First-principles data

Dy2Si2O7 (space group C2/m) was studied in HSE, where its hole mass (harmonic mean over directions) equals 1.899 m_e and its largest spin moment on one atom equals 4.931 μB.

Au3Zr5 (space group P4/mmm, no. 123) was studied in r²SCAN, where its density of states within about 0.2 eV of the Fermi level equals 0.713 states/eV per atom, its shear modulus (Hill average) equals 38.46 GPa, its Young's modulus (Hill average) equals 105.0 GPa, its elastic constant C11 equals 178.0 GPa, its elastic constant C12 equals 92.81 GPa and its elastic constant C13 equals 119.2 GPa.

Within HSE06+D3, C7H6N4O (space group P-1, no. 2) is found to have a calculated smallest direct gap of 3.187 eV.

MgCu2Cl4 (space group Aem2, no. 39) (under 1 GPa) was studied in GGA-PBEsol, where its mean electron effective mass equals 0.34 electron masses.

Within r²SCAN+D3(BJ), NbCuS3 (space group P21/m, no. 11) is found to have a volume of 16.5 Å³ per atom.

Zn2Ag3CuSi2S8 (space group P1, no. 1) was studied in r²SCAN, where its longest distance from S to its first shell of neighbours equals 2.570 Å.

V2Zr2CN3 (space group Cmmm, no. 65) was studied in MACE-MPA-0 (machine-learned potential), where its formation energy equals -1.15 eV per atom.

SiC (space group P3m1) (+1.5% shear strain between [11-20] and [0001]) was studied in GFN1-xTB (tight binding), where its hole mass (harmonic mean over directions) equals 0.929 m_e, its energy relative to the unstrained cell equals 0.916 meV/atom and its shear stress equals 1.730 GPa. Experiment gives unstrained SiC (phase not stated) a hole mass of 1 m_e (mean value).